Calculated properties

Compound, Space group, Case, Theory, Remark, Result
FeMoAs2, Pmn21, -4.5% biaxial strain in the (100) plane, GGA-PBE, -, D(E) averaged from about 0.2 eV below to about 0.2 eV above E_F 0.616 states/eV per atom; spin polarization around the Fermi energy -57.14 %; highest spin magnetic moment among all atomic sites 1.777 Bohr magnetons; energy relative to the unstrained structure 49.83 meV atom⁻¹; avg. in-plane stress (+ = tension) -9.687 GPa
NbW2, I4/mmm, "+1.6% biaxial strain in the (001) plane, other dimensions held", GGA-PBE, -, D(E) averaged from about 0.2 eV below to about 0.2 eV above E_F 0.433 states/eV per atom; avg. in-plane stress (+ = tension) 8.895 GPa
Ta3Nb2C5, Cm, -, GGA-PBEsol, -, D(E) averaged from about 0.2 eV below to about 0.2 eV above E_F 0.803 states/eV per atom
CrFeCl4, Cm, in the unit cell of CrFeBr4, vdW-DF2, -, D(E) averaged from about 0.2 eV below to about 0.2 eV above E_F 0.716 states/eV per atom; spin polarization around the Fermi energy -62.39 %; highest spin magnetic moment among all atomic sites 3.925 Bohr magnetons
WMoCo2Al4, Pmm2, under biaxial strain of -0.5% in the (001) plane, vdW-DF-cx, not the ground state, D(E) averaged from about 0.2 eV below to about 0.2 eV above E_F 0.813 states/eV per atom; spin polarization around the Fermi energy 4.56 %; highest spin magnetic moment among all atomic sites 0.495 Bohr magnetons
MoReSe4, P-6m2, -, LAK, -, D(E) averaged from about 0.2 eV below to about 0.2 eV above E_F 0.524 states/eV per atom
Mo2S3Se, -, "two-dimensional crystal, in the unit cell of Sn2S3Se", PW91, doubtful, D(E) averaged from about 0.2 eV below to about 0.2 eV above E_F 0.453 states/eV per atom
NbS2, -, "two-dimensional crystal, biaxial strain ε_∥ = +3%", GGA-PBE, -, D(E) averaged from about 0.2 eV below to about 0.2 eV above E_F 0.664 states/eV per atom